{"compound": "amorphous InGaZnO4 with 6.9 OH per nm²", "system": "Zr atom (bonded to 4 Cl, and to 2 O of the surface) of intact adsorbed ZrCl4, coverage 0.86 per nm²", "method": "r2SCAN ΔSCF on r2SCAN+rVV10 geometries", "remark": "not checked against measurements; one small patch, and a learned potential made the glass; the surface is metastable, as it has a lower form; a bond of the surface opens; less sure for a transition metal in a compound", "core-level Zr 3d5/2 binding-energy shift (relative to Zr bonded to 4 Cl in gaseous ZrCl4) [eV]": -2.86, "initial-state part of the Zr 3d5/2 shift (relative to Zr bonded to 4 Cl in gaseous ZrCl4) [eV]": -1.65, "final-state (screening) part of the Zr 3d5/2 shift (relative to Zr bonded to 4 Cl in gaseous ZrCl4) [eV]": -1.21}